Simulation summary

crystal, system, functional, remark, "vacuum level (VL) shift due to the adsorbate, referenced to the adsorbate-free surface [eV]"
α-cristobalite SiO₂(101) with 4.9 Q³ silanols/nm², "intact adsorbed Mo(C6H6)2, areal coverage of 0.61 per square nanometer", r2SCAN on r2SCAN+rVV10 geometries, -, -0.53
"hydroxylated monoclinic HfO₂(-111) surface (2.3 terminal OH/nm², 2.3 bridging OH/nm²)", "reacted SiMeCl3 (split into CH3Cl2Si (on Hf and O) and Cl (on Hf)), areal coverage of 0.76 per square nanometer", r2SCAN on r2SCAN+rVV10 geometries, other products may be lower, 0.05